Computed values

* Sc-Zr-Zn compound ScZrZn₂ in Fm3̄m, #225, (110) facet, 7.0 Å thick: r2SCAN D(E) averaged from about 0.2 eV below to about 0.2 eV above EF 0.947 states/eV per atom
* Nb4AuAlC2 in P-6m2: PBEsol D(E) averaged from about 0.2 eV below to about 0.2 eV above EF 0.368 states/eV per atom, modulus of rigidity (Hill average) 106.5 GPa, Young's modulus (Voigt–Reuss–Hill average) 271.3 GPa, elastic stiffness constant C11 339.0 GPa, elastic stiffness constant C12 119.2 GPa, elastic stiffness constant C13 142.1 GPa
* Zr2RuPd in P4/mmm, (110) surface, 9.1 Å film: HSE06 D(E) averaged from about 0.2 eV below to about 0.2 eV above EF 0.615 states/eV per atom
* Nb2MoGa2 in P4/mbm, (101) surface, 10.9 Å film: HISS D(E) averaged from about 0.2 eV below to about 0.2 eV above EF 0.396 states/eV per atom
* AgSn2Bi in Cmcm, (001) surface, 17.1 Å film: HSE06 D(E) averaged from about 0.2 eV below to about 0.2 eV above EF 0.396 states/eV per atom
* yttrium nickel germanide Y₂NiGe in P2₁/m, #11: LDA D(E) averaged from about 0.2 eV below to about 0.2 eV above EF 0.518 states/eV per atom
* Pt-Cu compound Pt₅Cu₄ in I4/mmm, #139: PBEsol D(E) averaged from about 0.2 eV below to about 0.2 eV above EF 0.942 states/eV per atom, modulus of rigidity (Hill average) 66.46 GPa, Young's modulus (Voigt–Reuss–Hill average) 182.0 GPa, elastic stiffness constant C11 363.5 GPa, elastic stiffness constant C12 150.2 GPa, elastic stiffness constant C13 198.5 GPa
* Ru-Ni compound Ru₄Ni in Immm, #71, (001) facet, 19.6 Å thick: v2-sregTM D(E) averaged from about 0.2 eV below to about 0.2 eV above EF 1.034 states/eV per atom
* Ta-Nb-Ru compound Ta₂Nb₂Ru in I4/mmm, #139, (001) facet, 16.3 Å thick: r2SCAN+SOC D(E) averaged from about 0.2 eV below to about 0.2 eV above EF 1.123 states/eV per atom
* (101̄0) In₂AlPAs₂ surface in P3̄m1, #164, 6.7 Å thick: r2SCAN+SOC D(E) averaged from about 0.2 eV below to about 0.2 eV above EF 0.173 states/eV per atom
* NiSeS in R3̄m, #166, two-dimensional crystal, N = 2 layers: r2SCAN+rVV10 D(E) averaged from about 0.2 eV below to about 0.2 eV above EF 0.456 states/eV per atom
* LaCuZnGa2 in I-4m2, (100) surface, 4.3 Å film: PBEsol D(E) averaged from about 0.2 eV below to about 0.2 eV above EF 0.797 states/eV per atom
* W6Fe7 in R-3m, (10-11) surface, 8.0 Å film: r2SCAN D(E) averaged from about 0.2 eV below to about 0.2 eV above EF 0.869 states/eV per atom, spin polarization around the Fermi energy -10.99 %, maximum spin magnetic moment on a single atom 3.236 Bohr magnetons
* Co-Ag-Cu compound CoAg₂Cu₃ in P3̄m1, #164, (112̄0) facet, 8.0 Å thick: PBEsol D(E) averaged from about 0.2 eV below to about 0.2 eV above EF 0.626 states/eV per atom, spin polarization around the Fermi energy -37.89 %, maximum spin magnetic moment on a single atom 1.796 Bohr magnetons
* ZrPdSn in Pnma, (100) surface, 13.0 Å film: HSE06 D(E) averaged from about 0.2 eV below to about 0.2 eV above EF 0.339 states/eV per atom
* ZrAuIn, (10-10) film, about 12 Å thick (on the ordered crystal's own axes), with Cu for the outermost Au: PBEsol D(E) averaged from about 0.2 eV below to about 0.2 eV above EF 0.652 states/eV per atom, spin polarization around the Fermi energy 0.00 %, maximum spin magnetic moment on a single atom 0.433 Bohr magnetons
* Mg6La2Ge3 in P-62m, (10-10) surface, 14.2 Å film: r2SCAN D(E) averaged from about 0.2 eV below to about 0.2 eV above EF 0.363 states/eV per atom
* Ta-Pt-Ni compound TaPt₃Ni in C2/c, #15: SOGGA D(E) averaged from about 0.2 eV below to about 0.2 eV above EF 0.907 states/eV per atom
* Fe2CoNi in Pmmm, (110) surface, 6.1 Å film: vdW-DF2 D(E) averaged from about 0.2 eV below to about 0.2 eV above EF 1.071 states/eV per atom, spin polarization around the Fermi energy -69.34 %, maximum spin magnetic moment on a single atom 2.778 Bohr magnetons
* Ta-W-Ru compound Ta₅W₄Ru in P4/mmm, #123, (110) facet, 6.8 Å thick: PBEsol D(E) averaged from about 0.2 eV below to about 0.2 eV above EF 1.004 states/eV per atom
* iron rhodium germanide FeRh₂Ge in I4/mmm, #139, (100) facet, 5.9 Å thick: r2SCAN D(E) averaged from about 0.2 eV below to about 0.2 eV above EF 0.628 states/eV per atom, spin polarization around the Fermi energy -41.25 %, maximum spin magnetic moment on a single atom 3.486 Bohr magnetons
* Ca-Pt-Cd compound Ca₂Pt₂Cd in Immm, #71, (010) facet, 5.8 Å thick: HSE06 D(E) averaged from about 0.2 eV below to about 0.2 eV above EF 0.299 states/eV per atom
* lanthanum indium telluride La₄InTe₃ in I4/mmm, #139: r2SCAN D(E) averaged from about 0.2 eV below to about 0.2 eV above EF 0.398 states/eV per atom
* Au-Cu-Sn compound Au₂CuSn₄ in C2/m, #12: r2SCAN+D3(BJ)-ATM D(E) averaged from about 0.2 eV below to about 0.2 eV above EF 0.319 states/eV per atom
* Ta-Nb-Ru compound TaNb₃Ru₄ in P4/mmm, #123, (110) facet, 6.4 Å thick: PBEsol D(E) averaged from about 0.2 eV below to about 0.2 eV above EF 0.867 states/eV per atom
* Ni-Bi compound NiBi₂ in Pa3̄, #205, (110) facet, 9.2 Å thick: r2SCAN D(E) averaged from about 0.2 eV below to about 0.2 eV above EF 0.517 states/eV per atom
* AgCuZn2 in I-4m2, (100) surface, 9.3 Å film: PBEsol (remark: doubtful) D(E) averaged from about 0.2 eV below to about 0.2 eV above EF 0.324 states/eV per atom
* lanthanum nickel aluminum germanide La₂NiAl₄Ge₂ in I4/mmm, #139, (100) facet, 4.2 Å thick: PBEsol D(E) averaged from about 0.2 eV below to about 0.2 eV above EF 0.578 states/eV per atom
* Ti-V-W compound Ti₂V₂W₃ in R3̄m, #166, (101̄1) facet, 11.2 Å thick: PBEsol D(E) averaged from about 0.2 eV below to about 0.2 eV above EF 1.294 states/eV per atom, spin polarization around the Fermi energy -5.03 %, maximum spin magnetic moment on a single atom 1.076 Bohr magnetons
* Tm-Au-Sn compound TmAuSn in F4̄3m, #216: HSE03 D(E) averaged from about 0.2 eV below to about 0.2 eV above EF 2.861 states/eV per atom, spin polarization around the Fermi energy -93.31 %, maximum spin magnetic moment on a single atom 1.714 Bohr magnetons
* Y-Au-Zn compound Y₃Au₂Zn₃ in Cmcm, #63, (010) facet, 10.3 Å thick: r2SCAN D(E) averaged from about 0.2 eV below to about 0.2 eV above EF 0.777 states/eV per atom
* calcium platinum phosphide CaPtP in P6₃/mmc, #194: r2SCAN D(E) averaged from about 0.2 eV below to about 0.2 eV above EF 0.458 states/eV per atom